Within DFT (r2SCAN), Al_Ru at the Σ5(310)[001] STGB in RuAl (CsCl structure) (areal solute density 1.18 atoms/nm²) (remark: not checked against measurements) is found to have a most-stable-site segregation energy, bulk RuAl same-site reference, negative when bound of -1.10 eV.